a Ge dangling bond (backed by two O and one Ge) near the interface of GeO2 on Ge(001) (model 2), 1.1 Å into the amorphous GeO2 from interface 1, total charge 0, reaction: Ge• + HCl → Ge-Cl + H by DFT-r2SCAN (remark: one path at one site in one model; the released atom ends up bonded, not free; may include a change elsewhere in the stack; the start is hardly a minimum; not checked against measurements) -> energy barrier from the initial state to the transition state 0.01 eV
wurtzite aluminum nitride, molybdenum-for-aluminum substitution (Mo_Al), charge -1, spin 2, about C1 symmetry, nucleus: Al with 4 N at 1.82 to 1.91 Å, 3.21 Å from the atom with the most spin by DFT-HSE06 -> quadrupole coupling constant C_Q(²⁷Al) -5.06 MHz, EFG asymmetry (V_xx − V_yy)/V_zz 0.31, N↑ − N↓ in the atom's Voronoi cell 0.034 electrons, s contribution to the site's PAW-sphere spin magnetisation 0.003 electrons, PAW-sphere p spin population of the atom 0.005 electrons, atomic d spin population ρ_d (PAW sphere) 0.006 electrons